{"formula": "rhombohedral ScBN2", "sg": "No. 160", "xc": "DFT-PBEsol", "remark": "doubtful", "electron effective mass [mₑ]": 1.48}
{"formula": "orthorhombic CaAl2Te4", "sg": "No. 66", "xc": "TASK", "electron effective mass [mₑ]": 0.35}
{"formula": "cubic ordered TiPtSn0.25Si0.75", "sg": "No. 215", "xc": "DFT-PBEsol", "electron effective mass [mₑ]": 0.58}
{"formula": "tetragonal PoAlGaSe4", "sg": "No. 82", "xc": "DFT-r2SCAN", "electron effective mass [mₑ]": 0.31}
{"formula": "orthorhombic Ag2MgGeS2Se2", "sg": "No. 42", "xc": "MVS", "electron effective mass [mₑ]": 0.24}
{"formula": "orthorhombic ordered Si0.75Ge0.25SSe", "sg": "No. 44", "xc": "rev-vdW-DF2", "electron effective mass [mₑ]": 0.31}
{"formula": "tetragonal LiInSe2", "sg": "No. 141", "xc": "DFT-r2SCAN", "electron effective mass [mₑ]": 0.45}
{"formula": "LiAgAl2S4", "sg": "I-42m", "xc": "LAK", "electron effective mass [mₑ]": 0.33}
{"formula": "Ca3SbBr3", "sg": "Pm-3m", "xc": "MGGAC", "electron effective mass [mₑ]": 0.44}
{"formula": "orthorhombic ordered Sr2Si0.5Ge0.5O4", "sg": "No. 22", "xc": "DFT-r2SCAN", "electron effective mass [mₑ]": 0.42}
{"formula": "BaSn2Te3", "sg": "C2/c", "xc": "DFT-r2SCAN", "electron effective mass [mₑ]": 0.40}
{"formula": "monoclinic ordered Sr0.5Ca0.5SnTeS", "sg": "No. 10", "xc": "DFT-r2SCAN", "electron effective mass [mₑ]": 0.29}
{"formula": "SrAl2Bi2", "sg": "P63/mmc", "xc": "TASK", "electron effective mass [mₑ]": 0.06}
{"formula": "monoclinic HfSnGe2O8", "sg": "No. 8", "xc": "DFT-r2SCAN", "electron effective mass [mₑ]": 0.37}
{"formula": "tetragonal CuAl3N2S2", "sg": "No. 115", "xc": "HISS", "electron effective mass [mₑ]": 0.69}
{"formula": "monoclinic CaAgI2Br", "sg": "No. 5", "xc": "r2SCAN+D3(BJ)", "electron effective mass [mₑ]": 0.33}